Q: What does LAK on r²SCAN geometries give for an O atom (bonded to 3 Ga at 1.86 to 1.97 Å) in amorphous 2:1:1 indium-gallium-zinc oxide (no defects, quench #7) (remark: such values missed their lab check; a learned potential made the glass)?
A: The ¹⁷O C_Q is 5.53 MHz.